Relaxed structures from a DFT study of the aqueous cleavage of the Si-N bond of Si(NH2)2(OH)-NH2 (a cluster model of silicon nitride) by OH⁻ with N(CH3)4⁺; 3 further explicit waters, its parts already together

They can include metastable forms and fragments. Learned potentials proposed many of the starting structures.

The reactants' complex (4 C, 26 H, 4 N, 5 O and 1 Si atoms, singlet), relaxed in B3LYP-D4 in a continuum of water:
40
pbc="F F F"
N -2.797 -0.834 -0.814
Si -2.068 0.709 -0.408
N -3.218 1.846 -1.02
O -0.567 0.706 -0.963
N -2.022 1.106 1.301
O -2.504 -1.068 -3.623
C 0.717 -2.014 0.722
N 1.933 -1.273 1.196
C 2.752 -2.166 2.078
C 2.752 -0.85 0.013
C 1.509 -0.059 1.968
O 0.198 -0.406 -3.165
O 1.074 2.677 -0.636
O -0.579 3.541 1.477
H -3.75 -0.98 -0.48
H -2.247 -1.657 -0.562
H -3.526 1.752 -1.986
H -3.091 2.832 -0.797
H 1.004 3.229 -1.428
H -1.545 -0.854 -3.638
H -2.926 1.144 1.772
H -2.716 -0.998 -2.654
H 0.139 -1.342 0.077
H 0.128 -2.309 1.598
H 1.046 -2.9 0.166
H 3.633 -1.608 2.417
H 2.137 -2.466 2.935
H 3.055 -3.046 1.498
H 2.137 -0.204 -0.622
H 3.631 -0.307 0.377
H 3.056 -1.748 -0.537
H 2.409 0.464 2.313
H 0.921 0.584 1.306
H 0.904 -0.385 2.823
H -0.103 0.045 -2.3
H 0.577 0.306 -3.702
H 0.419 1.908 -0.785
H -1.396 0.535 1.868
H -1.143 2.722 1.462
H 0.066 3.369 0.755

The products' complex (4 C, 26 H, 4 N, 5 O and 1 Si atoms, singlet), relaxed in B3LYP-D4 in a continuum of water:
40
pbc="F F F"
N 0.054 0.239 3.22
Si 0.175 -1.022 2.032
N 0.525 -2.626 2.678
O -1.176 -1.112 1.186
N 1.815 -1.782 -1.258
O -3.073 0.667 1.225
C -0.558 0.919 -1.656
N 0.114 2.217 -1.321
C -0.38 2.703 0.009
C 1.598 2.009 -1.256
C -0.203 3.232 -2.376
O 0.389 -4.418 0.504
O -1.274 -2.616 -0.922
O 1.549 -0.623 1.199
H 0.858 0.4 3.826
H -0.793 0.26 3.786
H 1.419 -2.708 3.165
H -0.193 -3.005 3.297
H -2.188 -2.918 -1.017
H -2.325 -0.019 1.229
H 0.877 -2.114 -1.496
H -3.807 0.235 1.684
H -0.344 0.201 -0.859
H -0.166 0.562 -2.615
H -1.638 1.096 -1.724
H 0.125 3.647 0.244
H -1.463 2.853 -0.058
H -0.149 1.944 0.765
H 1.94 1.649 -2.233
H 2.073 2.967 -1.013
H 1.809 1.267 -0.479
H 0.297 4.173 -2.117
H 0.162 2.858 -3.34
H -1.29 3.373 -2.407
H 2.09 -1.112 -1.979
H -0.199 -3.903 -0.089
H -1.267 -2.019 -0.094
H 2.445 -2.582 -1.339
H 0.488 -3.816 1.292
H 1.684 -1.074 0.308

An intermediate (4 C, 26 H, 4 N, 5 O and 1 Si atoms, singlet), relaxed in B3LYP-D4 in a continuum of water:
40
pbc="F F F"
N 3.267 -0.317 -1.623
Si 2.288 0.517 -0.394
N 1.109 1.756 -0.865
O 3.591 1.745 -0.274
N 2.406 0.161 1.341
O 0.957 -0.704 -0.584
C -1.403 -0.829 2.165
N -2.546 -0.733 1.198
C -2.426 -1.821 0.172
C -3.841 -0.884 1.938
C -2.512 0.601 0.515
O 0.582 2.315 1.872
O 2.347 0.432 -4.106
O -0.033 -0.808 -3.093
H 3.117 -1.32 -1.716
H 4.27 -0.136 -1.589
H 0.273 1.44 -1.351
H 1.484 2.574 -1.34
H 3.364 2.463 0.332
H 2.004 -0.707 1.687
H 3.308 0.32 1.785
H 1.203 -1.588 -0.282
H -0.468 -0.716 1.608
H -1.506 -0.027 2.905
H -1.445 -1.809 2.655
H -3.268 -1.736 -0.524
H -2.451 -2.788 0.688
H -1.475 -1.693 -0.357
H -4.664 -0.811 1.217
H -3.849 -1.865 2.429
H -3.912 -0.083 2.682
H -3.352 0.654 -0.187
H -2.598 1.384 1.277
H -1.56 0.694 -0.017
H 0.575 2.325 0.88
H 1.21 1.561 1.995
H 2.238 1.395 -4.105
H 2.722 0.213 -3.193
H 0.302 -0.802 -2.155
H 0.696 -0.374 -3.585

An intermediate (4 C, 26 H, 4 N, 5 O and 1 Si atoms, singlet), relaxed in B3LYP-D4 in a continuum of water:
40
pbc="F F F"
N 2.164 -1.681 0.595
Si 1.345 -0.788 1.831
N 1.144 -1.354 3.483
O 2.703 0.222 2.233
N -0.307 -2.107 1.411
O 0.346 0.456 1.359
C 1.521 1.575 -1.883
N 0.172 1.214 -2.432
C -0.89 1.965 -1.685
C 0.112 1.575 -3.885
C -0.053 -0.26 -2.271
O -1.437 -0.298 4.228
O -3.122 -0.912 -0.395
O -2.239 0.298 1.727
H 1.807 -2.513 0.137
H 3.172 -1.598 0.498
H 0.901 -2.332 3.634
H 1.902 -1.107 4.117
H 2.821 0.955 1.614
H -0.116 -3.086 1.641
H -0.567 -2.082 0.422
H -0.658 0.377 1.463
H 1.551 1.294 -0.825
H 1.666 2.655 -2.001
H 2.283 1.023 -2.447
H -0.833 1.685 -0.628
H -1.866 1.689 -2.101
H -0.709 3.039 -1.81
H 0.892 1.016 -4.415
H -0.879 1.306 -4.27
H 0.28 2.654 -3.983
H -1.043 -0.506 -2.67
H 0.729 -0.793 -2.824
H 0.003 -0.5 -1.204
H -0.52 -0.624 4.047
H -1.785 -0.058 3.32
H -3.955 -1.331 -0.138
H -1.143 -1.832 1.93
H -2.594 1.199 1.729
H -2.799 -0.432 0.448
